Relaxed structures from a DFT study of interstitial He at the Si core of the Lomer edge dislocation in SiC (F-43m)

They can include metastable forms and reference structures, such as a clean host or a free molecule. Learned potentials proposed many of the starting structures, and made any amorphous part.

The defect in the dipole's cell (C280HeSi280, charge -2), relaxed in r2SCAN:
561
Lattice="15.3561 -15.482 -1.5404 15.3562 15.482 1.5401 0 0 12.3218" pbc="T T T"
Si 15.317 -13.819 0.001
C 13.918 -12.652 0
C 16.972 -12.725 0.001
Si 15.752 -9.397 0.001
Si 18.832 -9.44 0.002
Si 12.74 -9.321 0
Si 9.729 -9.21 0
C 14.278 -8.267 0
C 17.315 -8.305 0.002
C 20.431 -8.349 0.003
C 8.186 -8.198 0
C 11.271 -8.21 0
Si 6.649 -5.163 0
Si 9.728 -5.162 0
Si 12.74 -5.072 -0.001
Si 15.738 -4.989 0.001
Si 18.824 -4.95 0.002
Si 21.965 -4.884 0.001
Si 25.116 -4.883 0
C 8.188 -4.178 0.001
C 5.178 -4.06 0
C 11.198 -4.06 -0.001
C 14.167 -3.908 0
C 17.218 -3.86 0.001
C 20.341 -3.792 0.001
C 26.746 -3.789 0
C 23.542 -3.693 0.001
Si 7.037 -1.068 0.039
Si 9.344 -1.067 0.039
Si 4.184 -0.677 0
Si 12.199 -0.678 -0.001
Si 1.128 -0.583 0.001
Si 15.253 -0.585 0
Si 18.355 -0.521 0.001
Si 28.732 -0.517 0
Si 21.548 -0.373 0.001
Si 25.534 -0.37 0
C 15.07 -14.904 1.541
Si 14.077 -11.565 1.541
Si 17.128 -11.631 1.541
C 18.762 -10.561 1.542
C 15.667 -10.491 1.541
C 12.678 -10.377 1.54
Si 8.187 -7.186 1.54
Si 11.275 -7.189 1.54
Si 14.292 -7.196 1.54
Si 17.329 -7.19 1.542
Si 20.436 -7.197 1.542
Si 23.543 -7.201 1.541
C 6.639 -6.18 1.54
C 9.735 -6.18 1.54
C 12.78 -6.121 1.54
C 15.79 -6.083 1.541
C 18.868 -6.075 1.542
C 21.988 -6.035 1.541
Si 8.19 -3.185 1.55
Si 5.243 -3.028 1.548
Si 11.137 -3.027 1.547
Si 14.047 -2.82 1.541
Si 17.099 -2.755 1.541
Si 20.255 -2.663 1.542
Si 26.828 -2.665 1.54
Si 23.538 -2.534 1.541
C 3.931 -1.76 1.541
C 12.449 -1.761 1.54
C 15.47 -1.672 1.54
C 18.565 -1.613 1.541
C 28.527 -1.61 1.54
C 21.775 -1.482 1.541
C 25.313 -1.48 1.541
Si 6.247 1.44 1.54
Si 10.136 1.439 1.539
Si 3.054 1.6 1.541
Si 13.324 1.6 1.539
Si 16.412 1.663 1.54
Si 19.431 1.757 1.541
Si 27.651 1.758 1.541
Si 22.251 2.081 1.541
Si 24.831 2.083 1.541
C 8.186 2.419 1.537
C 4.785 2.656 1.541
C 11.592 2.658 1.538
C 14.76 2.759 1.538
C 17.812 2.83 1.539
C 20.699 3.046 1.541
C 26.386 3.046 1.54
C 23.542 3.32 1.541
Si 6.621 5.952 1.543
Si 9.753 5.951 1.541
Si 12.898 6.041 1.54
Si 15.977 6.084 1.539
Si 18.988 6.159 1.54
Si 21.999 6.271 1.541
C 8.187 7.114 1.541
C 11.299 7.135 1.541
C 14.415 7.18 1.539
C 17.451 7.217 1.54
C 20.458 7.272 1.54
Si 18.994 10.409 1.54
Si 12.906 10.533 1.54
Si 15.996 10.493 1.54
C 14.515 11.624 1.54
C 17.567 11.576 1.541
C 6.763 -2.071 1.562
C 9.614 -2.071 1.562
Si 15.317 -13.819 3.081
C 13.918 -12.652 3.081
C 16.972 -12.725 3.081
Si 15.753 -9.398 3.081
Si 18.833 -9.441 3.082
Si 12.741 -9.322 3.08
Si 9.729 -9.21 3.08
C 20.433 -8.352 3.081
C 14.279 -8.267 3.08
C 17.317 -8.305 3.082
C 8.186 -8.199 3.08
C 11.272 -8.211 3.08
Si 6.647 -5.169 3.083
Si 9.73 -5.168 3.082
Si 12.743 -5.076 3.083
Si 15.738 -4.989 3.082
Si 18.825 -4.949 3.082
Si 21.966 -4.884 3.082
Si 25.116 -4.883 3.08
C 8.188 -4.189 3.085
C 5.173 -4.069 3.086
C 11.204 -4.069 3.085
C 14.168 -3.909 3.081
C 17.218 -3.86 3.082
C 20.341 -3.792 3.082
C 26.746 -3.789 3.08
C 23.542 -3.693 3.081
Si 7.04 -1.043 3.085
Si 9.341 -1.043 3.085
Si 4.181 -0.677 3.081
Si 12.202 -0.677 3.08
Si 1.127 -0.583 3.081
Si 15.253 -0.585 3.081
Si 18.355 -0.521 3.082
Si 28.732 -0.517 3.081
Si 21.548 -0.373 3.082
Si 25.533 -0.37 3.081
C 5.902 0.376 3.081
C 10.476 0.376 3.079
C 2.802 0.515 3.082
C 13.576 0.516 3.079
C 16.663 0.577 3.08
C 19.758 0.674 3.081
C 27.329 0.675 3.081
C 22.722 1.066 3.082
C 24.362 1.067 3.081
Si 8.188 3.585 3.08
Si 4.912 3.765 3.082
Si 11.465 3.765 3.079
Si 14.602 3.85 3.079
Si 17.65 3.914 3.08
Si 20.604 4.095 3.081
Si 26.479 4.097 3.08
Si 23.541 4.284 3.081
C 6.596 4.787 3.081
C 9.777 4.787 3.079
C 12.967 4.924 3.078
C 16.062 4.993 3.079
C 19.05 5.106 3.08
C 22.01 5.267 3.081
C 25.073 5.267 3.08
Si 11.293 8.284 3.08
Si 14.401 8.291 3.08
Si 17.439 8.284 3.08
Si 20.455 8.292 3.08
C 9.742 9.448 3.081
C 12.862 9.41 3.08
C 15.941 9.401 3.08
C 18.951 9.362 3.08
Si 14.633 12.725 3.08
Si 17.689 12.661 3.081
C 16.267 13.813 3.081
C 15.07 -14.904 4.621
Si 14.077 -11.565 4.621
Si 17.128 -11.631 4.622
C 18.762 -10.561 4.622
C 15.667 -10.49 4.622
C 12.678 -10.376 4.621
Si 8.187 -7.188 4.621
Si 11.277 -7.191 4.621
Si 14.294 -7.198 4.621
Si 17.33 -7.19 4.622
Si 20.436 -7.197 4.621
Si 23.543 -7.202 4.62
C 6.638 -6.184 4.621
C 9.737 -6.185 4.621
C 12.783 -6.126 4.621
C 15.791 -6.084 4.621
C 18.869 -6.075 4.622
C 21.988 -6.036 4.621
Si 8.19 -3.18 4.621
Si 5.249 -3.021 4.621
Si 11.131 -3.02 4.621
Si 14.046 -2.82 4.621
Si 17.099 -2.755 4.622
Si 20.255 -2.663 4.622
Si 26.828 -2.665 4.62
Si 23.538 -2.534 4.621
C 6.772 -2.056 4.621
C 9.606 -2.056 4.62
C 3.932 -1.76 4.621
C 12.448 -1.761 4.62
C 15.469 -1.672 4.621
C 18.565 -1.613 4.622
C 28.527 -1.61 4.621
C 21.775 -1.482 4.622
C 25.314 -1.48 4.621
Si 6.241 1.438 4.621
Si 10.142 1.436 4.62
Si 3.053 1.599 4.622
Si 13.325 1.6 4.619
Si 16.412 1.663 4.621
Si 19.431 1.757 4.621
Si 27.651 1.758 4.621
Si 22.251 2.082 4.622
Si 24.831 2.083 4.621
C 8.186 2.413 4.62
C 4.783 2.655 4.622
C 11.593 2.657 4.618
C 14.76 2.759 4.619
C 17.812 2.83 4.62
C 20.698 3.046 4.622
C 26.386 3.047 4.621
C 23.542 3.32 4.621
Si 6.623 5.948 4.621
Si 9.751 5.947 4.62
Si 12.897 6.04 4.619
Si 15.976 6.083 4.619
Si 18.987 6.159 4.621
Si 21.999 6.271 4.621
C 8.187 7.113 4.621
C 11.297 7.132 4.62
C 14.414 7.179 4.619
C 17.45 7.216 4.62
C 20.457 7.271 4.62
Si 18.99 10.404 4.623
Si 12.906 10.534 4.62
Si 15.995 10.493 4.621
C 14.515 11.624 4.621
C 17.566 11.575 4.621
Si 15.317 -13.819 6.161
C 13.918 -12.652 6.162
C 16.972 -12.725 6.162
Si 15.752 -9.397 6.162
Si 18.832 -9.44 6.161
Si 12.74 -9.322 6.162
Si 9.729 -9.21 6.162
C 14.279 -8.267 6.162
C 17.316 -8.305 6.162
C 20.432 -8.349 6.16
C 8.186 -8.199 6.162
C 11.271 -8.211 6.162
Si 6.647 -5.169 6.159
Si 9.73 -5.168 6.159
Si 12.743 -5.077 6.159
Si 15.739 -4.989 6.162
Si 18.825 -4.95 6.162
Si 21.966 -4.884 6.162
Si 25.116 -4.883 6.161
C 8.188 -4.189 6.156
C 5.173 -4.069 6.157
C 11.204 -4.069 6.156
C 14.168 -3.909 6.161
C 17.219 -3.861 6.162
C 20.341 -3.792 6.162
C 26.746 -3.789 6.161
C 23.542 -3.693 6.161
Si 7.04 -1.043 6.156
Si 9.342 -1.043 6.155
Si 4.181 -0.677 6.162
Si 12.202 -0.677 6.16
Si 1.127 -0.582 6.161
Si 15.253 -0.585 6.161
Si 18.355 -0.521 6.162
Si 28.732 -0.517 6.161
Si 21.548 -0.373 6.162
Si 25.533 -0.37 6.161
C 5.902 0.376 6.162
C 10.476 0.376 6.16
C 2.802 0.515 6.162
C 13.576 0.516 6.159
C 16.663 0.577 6.16
C 19.758 0.674 6.161
C 27.329 0.675 6.162
C 22.722 1.066 6.162
C 24.362 1.068 6.161
Si 8.188 3.585 6.161
Si 4.912 3.765 6.162
Si 11.464 3.765 6.159
Si 14.603 3.85 6.159
Si 17.65 3.914 6.16
Si 20.604 4.095 6.162
Si 26.479 4.098 6.161
Si 23.541 4.284 6.162
C 6.596 4.787 6.161
C 9.777 4.787 6.159
C 12.967 4.924 6.159
C 16.062 4.994 6.16
C 19.049 5.106 6.161
C 22.01 5.267 6.162
C 25.073 5.267 6.161
Si 11.293 8.284 6.159
Si 14.401 8.291 6.16
Si 17.437 8.282 6.161
Si 20.454 8.289 6.161
C 9.742 9.448 6.16
C 12.862 9.41 6.16
C 15.94 9.4 6.16
C 18.948 9.357 6.161
Si 14.634 12.726 6.161
Si 17.69 12.661 6.161
C 16.268 13.813 6.161
C 15.07 -14.905 7.702
Si 14.076 -11.565 7.702
Si 17.126 -11.63 7.702
C 18.76 -10.558 7.702
C 15.666 -10.49 7.702
C 12.678 -10.376 7.702
Si 8.187 -7.186 7.702
Si 11.275 -7.189 7.702
Si 14.291 -7.196 7.702
Si 17.329 -7.19 7.702
Si 20.436 -7.197 7.702
Si 23.543 -7.201 7.701
C 6.639 -6.179 7.702
C 9.735 -6.18 7.702
C 12.78 -6.121 7.702
C 15.79 -6.084 7.702
C 18.868 -6.075 7.702
C 21.988 -6.035 7.702
Si 8.19 -3.185 7.691
Si 5.243 -3.028 7.694
Si 11.137 -3.027 7.694
Si 14.047 -2.82 7.702
Si 17.099 -2.755 7.702
Si 20.255 -2.664 7.703
Si 26.828 -2.665 7.701
Si 23.538 -2.535 7.702
C 6.763 -2.071 7.679
C 9.615 -2.071 7.679
C 3.931 -1.76 7.701
C 12.449 -1.761 7.7
C 15.47 -1.672 7.701
C 18.565 -1.614 7.702
C 28.527 -1.61 7.701
C 21.775 -1.482 7.702
C 25.314 -1.48 7.701
Si 6.246 1.44 7.702
Si 10.136 1.439 7.7
Si 3.054 1.6 7.702
Si 13.324 1.6 7.699
Si 16.412 1.663 7.701
Si 19.431 1.757 7.702
Si 27.651 1.758 7.701
Si 22.251 2.082 7.702
Si 24.831 2.083 7.701
C 8.186 2.419 7.703
C 4.785 2.656 7.703
C 11.592 2.658 7.699
C 14.76 2.759 7.699
C 17.812 2.83 7.7
C 20.699 3.046 7.702
C 26.386 3.047 7.701
C 23.542 3.32 7.702
Si 6.621 5.952 7.7
Si 9.753 5.951 7.698
Si 12.898 6.042 7.699
Si 15.977 6.083 7.7
Si 18.988 6.159 7.702
Si 21.999 6.271 7.702
C 8.187 7.114 7.7
C 11.299 7.135 7.698
C 14.414 7.18 7.7
C 17.451 7.216 7.702
C 20.457 7.271 7.703
Si 18.99 10.404 7.7
Si 12.905 10.533 7.7
Si 15.995 10.492 7.701
C 14.515 11.624 7.701
C 17.565 11.575 7.701
Si 15.315 -13.819 9.242
C 13.917 -12.652 9.242
C 16.968 -12.725 9.242
Si 15.752 -9.397 9.242
Si 18.832 -9.44 9.243
Si 12.74 -9.321 9.242
Si 9.728 -9.21 9.242
C 14.278 -8.267 9.242
C 17.315 -8.305 9.243
C 20.431 -8.349 9.242
C 8.186 -8.198 9.242
C 11.271 -8.21 9.242
Si 6.649 -5.163 9.242
Si 9.728 -5.162 9.241
Si 12.74 -5.072 9.242
Si 15.738 -4.989 9.242
Si 18.824 -4.95 9.243
Si 21.965 -4.884 9.242
Si 25.116 -4.883 9.241
C 8.188 -4.178 9.24
C 5.178 -4.06 9.243
C 11.199 -4.06 9.242
C 14.167 -3.908 9.242
C 17.218 -3.861 9.242
C 20.341 -3.792 9.243
C 26.746 -3.789 9.241
C 23.542 -3.693 9.242
Si 7.037 -1.068 9.202
Si 9.344 -1.067 9.202
Si 4.184 -0.677 9.242
Si 12.199 -0.678 9.241
Si 1.127 -0.583 9.242
Si 15.252 -0.585 9.241
Si 18.355 -0.521 9.242
Si 28.732 -0.517 9.241
Si 21.548 -0.373 9.242
Si 25.533 -0.37 9.242
C 5.916 0.374 9.242
C 10.463 0.374 9.24
C 2.805 0.516 9.242
C 13.574 0.517 9.239
C 16.663 0.577 9.241
C 19.758 0.674 9.241
C 27.329 0.675 9.242
C 22.722 1.066 9.242
C 24.362 1.067 9.242
Si 8.188 3.608 9.24
Si 4.909 3.77 9.24
Si 11.468 3.77 9.236
Si 14.604 3.85 9.24
Si 17.651 3.914 9.241
Si 20.604 4.095 9.243
Si 26.478 4.097 9.242
Si 23.541 4.284 9.242
C 6.591 4.796 9.239
C 9.781 4.796 9.237
C 12.97 4.926 9.239
C 16.063 4.994 9.24
C 19.05 5.106 9.242
C 22.011 5.267 9.242
C 25.073 5.267 9.242
Si 11.293 8.284 9.24
Si 14.401 8.291 9.24
Si 17.439 8.284 9.242
Si 20.455 8.292 9.242
C 9.742 9.448 9.241
C 12.862 9.41 9.24
C 15.942 9.401 9.241
C 18.951 9.362 9.242
Si 14.633 12.725 9.241
Si 17.689 12.661 9.241
C 16.267 13.813 9.242
C 15.07 -14.905 10.782
Si 14.076 -11.565 10.782
Si 17.126 -11.63 10.783
C 18.759 -10.558 10.784
C 15.666 -10.49 10.783
C 12.678 -10.376 10.782
Si 8.187 -7.185 10.782
Si 11.274 -7.188 10.782
Si 14.291 -7.196 10.782
Si 17.329 -7.189 10.783
Si 20.436 -7.197 10.783
Si 23.543 -7.201 10.782
C 6.64 -6.178 10.782
C 9.734 -6.178 10.782
C 12.779 -6.121 10.782
C 15.79 -6.083 10.783
C 18.868 -6.075 10.783
C 21.988 -6.035 10.783
Si 8.19 -3.173 10.782
Si 5.256 -3.013 10.782
Si 11.124 -3.012 10.782
Si 14.045 -2.819 10.782
Si 17.099 -2.755 10.783
Si 20.255 -2.663 10.783
Si 26.829 -2.665 10.781
Si 23.538 -2.535 10.782
C 6.779 -2.042 10.781
C 9.599 -2.042 10.781
C 3.933 -1.758 10.782
C 12.447 -1.76 10.781
C 15.469 -1.671 10.782
C 18.565 -1.614 10.782
C 28.528 -1.61 10.782
C 21.775 -1.482 10.783
C 25.314 -1.48 10.782
He 8.187 0.208 10.781
Si 6.212 1.459 10.782
Si 10.171 1.457 10.781
Si 3.047 1.6 10.783
Si 13.331 1.6 10.78
Si 16.414 1.663 10.782
Si 19.432 1.757 10.782
Si 27.65 1.758 10.782
Si 22.251 2.081 10.783
Si 24.831 2.083 10.782
C 8.185 2.487 10.781
C 4.766 2.662 10.783
C 11.611 2.664 10.779
C 14.764 2.759 10.78
C 17.813 2.83 10.781
C 20.699 3.046 10.783
C 26.386 3.047 10.782
C 23.542 3.32 10.782
Si 6.621 5.953 10.782
Si 9.753 5.952 10.781
Si 12.898 6.042 10.78
Si 15.977 6.084 10.781
Si 18.988 6.159 10.782
Si 21.999 6.271 10.782
C 8.187 7.115 10.782
C 11.299 7.135 10.78
C 14.415 7.18 10.78
C 17.452 7.217 10.782
C 20.458 7.272 10.783
Si 18.994 10.409 10.783
Si 12.906 10.533 10.781
Si 15.996 10.493 10.782
C 14.515 11.624 10.782
C 17.567 11.576 10.782
C 5.916 0.375 12.322
C 10.463 0.374 12.32
C 2.805 0.516 12.324
C 13.574 0.517 12.32
C 16.663 0.577 12.321
C 19.758 0.674 12.322
C 27.329 0.675 12.322
C 22.722 1.066 12.323
C 24.362 1.067 12.322
Si 8.188 3.608 12.322
Si 4.909 3.77 12.326
Si 11.468 3.77 12.323
Si 14.604 3.85 12.321
Si 17.651 3.914 12.321
Si 20.604 4.095 12.323
Si 26.478 4.097 12.322
Si 23.541 4.284 12.322
C 6.591 4.796 12.326
C 9.782 4.795 12.324
C 12.97 4.926 12.321
C 16.063 4.994 12.321
C 19.05 5.106 12.322
C 22.011 5.267 12.323
C 25.073 5.267 12.322
Si 11.293 8.284 12.321
Si 14.402 8.291 12.321
Si 17.44 8.285 12.322
Si 20.456 8.293 12.322
C 9.742 9.448 12.322
C 12.863 9.41 12.321
C 15.942 9.401 12.322
C 18.952 9.362 12.322
Si 14.634 12.726 12.322
Si 17.691 12.661 12.322
C 16.269 13.813 12.322
